Calculated properties

[sX-LDA] Ca4Ta4SO13 (space group Pmm2), middle pair: theoretical largest energy gap near the Fermi level = 1.789 eV, theoretical ε(lowest unoccupied) − ε(highest occupied) = 1.789 eV
[DFT (LDA)] Sc2MnFeCGe2 (space group Cm), (010) surface, 9.2 Å film: theoretical Eg = 0.00 eV